Computed values

At the PBE0-D3(BJ) level, the gas-phase reaction Al(CH3CH(CH2)CH3)2(MeCp) → AlH(CH3CH(CH2)CH3)(MeCp) + CH3C(CH2)CH3 (remark: the same calculation in ωB97M-V missed its lab check on main-group barriers) shows an activation enthalpy at 298 K (one step) of 130.6 kJ/mol and an activation entropy at 298 K and 1 bar (one step) of -13 J/(mol K).
At the CCSD(T)//ωB97X-D3(BJ) level, the gas-phase reaction H2O + SiF(OSiH3)3 → HF + Si(OH)(OSiH3)3 (second reactant: a molecular model of a fluoride; surface modeled: silica) (remark: not checked against measurements) shows an enthalpy of the singlet transition state relative to the separated reactants at 298 K of 112.4 kJ/mol.
At the ωB97M-V//PBE0-D3(BJ) in PySCF level, the gas-phase reaction HfCl3(NEt2) → HfCl3(NHEt) + C2H4 (remark: not checked against measurements) shows an enthalpy of activation at 298 K (one step) of 323.3 kJ/mol.
At the ωB97M(2)//PBE0-D3(BJ) level, the gas-phase reaction AsH2(OtBu) → AsH + tBuOH (remark: not checked against measurements; the products need a change of spin) shows an enthalpy of activation at 298 K (one step) of 204.2 kJ/mol.
According to CCSD(T)//ωB97X-D3(BJ), the gas-phase oxidative addition RhCp + NH3 → RhH(NH2)Cp (remark: the same calculation in ωB97M-V missed its lab check on activation energies; its basis overbinds saddles with such heavy atoms, so the barrier is probably too low) has an enthalpy of the singlet transition state relative to the separated reactants at 298 K of -6.5 kJ/mol.
According to rev-vdW-DF2//PBE0-D3(BJ), the gas-phase reaction SiBr3N(CH3)2 → CH3NCH2 + SiHBr3 (remark: the same calculation in ωB97M-V missed its lab check on main-group barriers) has an activation enthalpy at 298 K (one step) of 271.2 kJ/mol.
At the ωB97M-V//ωB97X-D3(BJ) level, B(CH3)3 + SiH4 → CH3B(CH3)SiH3 + CH4 (silylation, gas phase) (remark: not checked against measurements) shows an enthalpy of the singlet transition state relative to the separated reactants at 298 K of 129.7 kJ/mol.
At the ωB97M-V//PBE0-D3(BJ) level, the gas-phase reaction B(OtBu)3 + NH3 → B(NH2)(OtBu)2 + tBuOH (remark: not checked against measurements; the barrier from the reactants' complex may be much higher) shows an enthalpy of activation at 298 K (one step, relative to separated reactants) of 112.2 kJ/mol, a GTS − ΣG(separated reactants) at 298 K and 1 bar, one step of 159 kJ/mol, a GTS − ΣG(separated reactants) at 500 K and 1 bar, one step of 191 kJ/mol and a GTS − ΣG(separated reactants) at 700 K and 1 bar, one step of 222 kJ/mol.